Cu1 Rb1 S1 in #84 was studied in HSE06, where its computed band gap equals 0.00 eV. Within r2SCAN, Cr1 Cs2 Fe1 S4 in #44 is found to have a mean atomic volume of 31.7 A^3/atom. Within PBE, As1 Cu1 Li2 in #194 is found to have a magnetic moment per atom of 0.00 μB per atom. Within HSE06, Fr1 Po2 Sb1 in #166 is found to have a computed direct band gap of 0.93 eV and a computed band gap with SOC of 0.00 eV. Within PBEsol, Ca3 Cd1 Sn2 in #123 is found to have a mean atomic volume of 27.0 A^3/atom. Within r2SCAN, Ba2Mn2CuP3 in P63/mmc is found to have an E_form of -0.92 eV atom⁻¹. Within r2SCAN, Ga4 Ni1 Rh1 Sc1 in #123 is found to have a magnetic moment per atom of 0.00 μB per atom. Li2PtH4 in P4/mmm was studied in PBEsol, where its magnetic moment per atom equals 0.00 μB per atom. Within HSE06, Cl6 Fe1 Mn2 in #58 is found to have an E_form of -1.49 eV atom⁻¹. O6 Ra2 Ta1 Y1 in #225 was studied in TASK, where its excess of the minimum direct energy gap over Eg (DFT, TASK functional) equals 0.01 eV. Within r2SCAN, B4 Be1 Np1 in #55 is found to have a mean atomic volume of 9.5 A^3/atom. Cs3 H1 O3 Sn2 in #164 was studied in HSE06, where its computed direct band gap equals 2.25 eV. Be1 Cu3 I5 in #1 was studied in r2SCAN+rVV10, where its E_form equals -0.32 eV atom⁻¹. L10 NiPt in #123 was studied in PBE, where its magnetic moment per atom equals 0.54 μB per atom. Experiment gives NiPt (disordered, Fm-3m) a saturation moment per atom of 0.25 μB (disordered, vibrating sample magnetometer). Within r2SCAN, cubic perovskite BaMoO₃ is found to have a ρ of 7.01 g/cm3, an energy relative to competing phases of -24 meV atom⁻¹, a cohesive energy of 5.88 eV atom⁻¹ and a total density of states (TDOS) at EF of 0.31 per eV per atom. In the lab, it shows a density of 7.079 g/cm³ (perovskite type, X-ray cell volume). Within r2SCAN+U, F8 Ni1 V1 in #2 is found to have an E_form of -2.40 eV atom⁻¹. Within r2SCAN+rVV10, FeBrF in C2/m is found to have a mean atomic volume of 18.5 A^3/atom. Within r2SCAN, BaSiN2 in Cmce is found to have a ρ of 5.27 g/cm3, an energy relative to competing phases of -133 meV atom⁻¹ and a cohesive energy of 5.44 eV atom⁻¹. Al2 Pd1 Pt3 in #11 (non-spin-polarized) was studied in PBE, where its mean atomic volume equals 14.9 A^3/atom. Bi1 Br1 Lu4 O4 in #65 was studied in r2SCAN, where its mean atomic volume equals 18.1 A^3/atom. Within an independent-particle absorption spectrum (r2SCAN, shifted to HSE06's gap), LiB3O5 in Pna21 (gap: HSE06, wavelength: 589, thickness: 500) is found to have a computed optical absorption edge minus bandgap of 0.85 eV, a n at 589 nm of 1.66 and a birefringence at 589 nm of 0.005. Measurements on LiB3O5 (orthorhombic, Pna21) find a refractive index of 1.591 (single crystal, at 1064 nm, middle principal value) and a size of the birefringence of 0.046 (single crystal, at 532 nm). Within r2SCAN, Cs3 In1 O3 in #12 is found to have a ρ of 5.26 g/cm3, an energy relative to competing phases of 8 meV atom⁻¹ and a cohesive energy of 3.37 eV atom⁻¹. Cs4FeO2I2 in Immm was studied in r2SCAN+rVV10, where its magnetic moment per atom equals 0.00 μB per atom. As3 Cd3 Cs1 K2 in #193 was studied in HSE06, where its computed direct band gap equals 0.53 eV.